Calculated properties

We ran DFT-HSE06 on interstitial H near the interface of Hf0.5Zr0.5O2/SiO2 on Si(001) (1.3 Å into the amorphous SiO2 from interface 1, the upper (001) face of Si against SiO2, bonded to 1 Si at charge +1, bonded to 1 Si at charge -1) (remark: one site in one model; its rebonding leaves an atom further out short of a bond; this method missed its lab check) and found that its isotropic 29Si hyperfine parameter at the most spin-polarized atom in charge state 0 is -226.1 MHz.

We ran DFT-HSE06 on a vacant O site near the interface between SiO₂ and relaxed Si₀.₂₅Ge₀.₇₅(001) (at a depth of 4.0 Å in amorphous SiO₂ from interface 1, 2-fold coordinated by Si) (remark: one site in one model; this method missed its lab check) and found that its isotropic 29Si hyperfine parameter at the most spin-polarized atom in charge state +1 is -1070.2 MHz.

We ran DFT-HSE06 on N on C's site with added H near the interface of nitrided SiO2 on the polar faces of 4H-SiC (1.4 Å into the 4H-SiC from interface 1 (4H-SiC Si face (0001), SiO₂ nitrided)) (remark: one site in one model; its depth differs with its charge; this method missed its lab check) and found that its isotropic 29Si hyperfine parameter at the most spin-polarized atom in charge state +1 is -70.2 MHz.

When As on Si's site near the interface of SiO2 on Si(001) (model 3) (at a depth of 1.6 Å in amorphous SiO₂ from interface 2, 4-fold coordinated by O) is calculated with DFT-HSE06 (remark: one site in one model; this method missed its lab check), the isotropic 29Si hyperfine parameter at the most spin-polarized atom in charge state 0 is -653.9 MHz.

We ran DFT-HSE06 on a 2H-decorated Si vacancy near the HfSiO₄/Si(001) interface (depth 3.1 Å in the Si, upper (001) face against HfSiO₄, interface 1) (remark: one site in one model; this method missed its lab check) and found that its isotropic 29Si hyperfine parameter at the most spin-polarized atom in charge state -1 is -532.1 MHz.

When a 2H-decorated Si vacancy near the Si₃N₄/Si(001) interface (in the silicon, 1.2 Å away from interface 1) is calculated with DFT-HSE06 (remark: one site in one model; this method missed its lab check), the isotropic 29Si hyperfine parameter at the most spin-polarized atom in charge state +1 is -115.4 MHz.

When a single Si vacancy in the near-interface region of Si₄O₅N₂ on (001)-oriented Si (depth 7.7 Å in Si (interface 1), site coordinated by 4 Si) is calculated with DFT-HSE06 (remark: one site in one model; this method missed its lab check), the isotropic 29Si hyperfine parameter at the most spin-polarized atom in charge state +1 is -236.4 MHz.

We ran DFT-HSE06 on V_Ge near the SiO₂/Si₀.₇₅Ge₀.₂₅(110) interface with Si₀.₇₅Ge₀.₂₅ coherently strained to Si (6.8 Å deep in Si₀.₇₅Ge₀.₂₅ from interface 1, site coordinated by 1 Ge and 3 Si) (remark: one site in one model; the defect moves or rebonds away from this site; this method missed its lab check) and found that its isotropic 29Si hyperfine parameter at the most spin-polarized atom in charge state -3 is -448.8 MHz.

When a N_3≡Mg configuration, Mg substituting for the dangling-bond Ga, near the interface of Si₃N₄ on the polar GaN faces (0.6 Å from the Si₃N₄/Ga-face GaN(0001) interface (interface 1), on the GaN side) is calculated with DFT-HSE06 (remark: one site in one model; this method missed its lab check), the isotropic 29Si hyperfine parameter at the most spin-polarized atom in charge state -1 is -630.3 MHz.

When V_O + Cl near the Al₂O₃/Si(001) interface (0.2 Å into amorphous Al₂O₃ from interface 1, the upper Si(001) face against Al₂O₃) is calculated with DFT-HSE06 (remark: one site in one model; this method missed its lab check), the isotropic 29Si hyperfine parameter at the most spin-polarized atom in charge state 0 is -360.1 MHz.

We ran DFT-HSE06 on a near-interface Si vacancy in a pseudomorphic Si₀.₅Ge₀.₅/Si(001) heterostructure (2.1 Å deep in Si₀.₅Ge₀.₅ from interface 1, site coordinated by 1 Ge and 3 Si) (remark: one site in one model; this method missed its lab check) and found that its isotropic 29Si hyperfine parameter at the most spin-polarized atom in charge state -1 is -372.0 MHz.